Calculated properties

Nb2Pt3 [I4/mmm], on the lattice of Hf2Pt3 / GGA-PBEsol / density of states N(E) averaged over approximately E_F ± 0.2 eV 1.064 states/eV per atom
Al3PBi2 [P3m1], on the lattice of Al3PSb2 / GGA-PBEsol / density of states N(E) averaged over approximately E_F ± 0.2 eV 0.061 states/eV per atom
WZrS2Se2 [P3m1], -0.8% biaxial strain in the (0001) plane / HSE / density of states N(E) averaged over approximately E_F ± 0.2 eV 0.181 states/eV per atom
monoclinic GeInSb [Cm, #8] / LDA / density of states N(E) averaged over approximately E_F ± 0.2 eV 0.526 states/eV per atom / average electron speed at the Fermi level 10.43 10⁵ m/s
VW3CN3 [Amm2], on the lattice of NbW3CN3 / HSE / density of states N(E) averaged over approximately E_F ± 0.2 eV 0.356 states/eV per atom
LuZrPSe [R3m] / HISS / density of states N(E) averaged over approximately E_F ± 0.2 eV 0.192 states/eV per atom / average electron speed at the Fermi level 4.289 10⁵ m/s
tetragonal ordered Mg₀.₅Zn₀.₅Zr₂ [P4/mmm, #123] / GGA-PBEsol / density of states N(E) averaged over approximately E_F ± 0.2 eV 1.035 states/eV per atom / G_Hill 18.46 GPa / modulus of elasticity (Hill average) 50.44 GPa / elastic stiffness c11 101.8 GPa / elastic stiffness c12 37.24 GPa / elastic stiffness c13 80.88 GPa
hexagonal ordered LaNiAs₀.₅P₀.₅ [P6̄m2, #187] / GGA-PBEsol / density of states N(E) averaged over approximately E_F ± 0.2 eV 0.469 states/eV per atom / G_Hill 50.07 GPa / modulus of elasticity (Hill average) 130.9 GPa / elastic stiffness c11 194.7 GPa / elastic stiffness c12 98.59 GPa / elastic stiffness c13 74.54 GPa
monoclinic Mo₃S₄Se₂ [Cm, #8] / HSE / density of states N(E) averaged over approximately E_F ± 0.2 eV 0.260 states/eV per atom
rhombohedral AlB [R3̄m, #166] / LDA / density of states N(E) averaged over approximately E_F ± 0.2 eV 0.193 states/eV per atom / average electron speed at the Fermi level 12.93 10⁵ m/s / direction-averaged Drude plasma frequency 9.621 eV / Drude plasma frequency for light polarized in the basal plane 9.878 eV / bare c-axis plasma frequency ω_p,c 9.087 eV / product of resistivity and electron mean free path, averaged over directions 7.612 10⁻¹⁶ Ω m²
Heusler Co₂GaMn, uniaxial [111] strain of +4.5% / r2SCAN+SOC / density of states N(E) averaged over approximately E_F ± 0.2 eV 0.830 states/eV per atom / largest atomic spin magnetic moment 3.121 μ_B / largest magnitude of the atomic orbital moment μ_L 0.021 μ_B [experiment: unstrained Co2GaMn (L21, Fm-3m): ordered moment 3 μB (for Mn)]
orthorhombic BIn₂Ir₂ [Immm, #71], pressurized to 4.5 GPa / HSE12 / density of states N(E) averaged over approximately E_F ± 0.2 eV 0.255 states/eV per atom
tetragonal O₂P₂Te [I4/mmm, #139] / HSE / density of states N(E) averaged over approximately E_F ± 0.2 eV 0.175 states/eV per atom
4H-Au [P63/mmc], started as P63/mmc / LDA / density of states N(E) averaged over approximately E_F ± 0.2 eV 0.287 states/eV per atom
tetragonal LaPdSi [I4₁md, #109] / r²SCAN / density of states N(E) averaged over approximately E_F ± 0.2 eV 0.569 states/eV per atom
tetragonal GeMnZn [P4/nmm, #129] / r2SCAN-L (remark: not the ground state) / density of states N(E) averaged over approximately E_F ± 0.2 eV 0.623 states/eV per atom / spin polarisation in the vicinity of the Fermi level -26.86 % / largest atomic spin magnetic moment 2.631 μ_B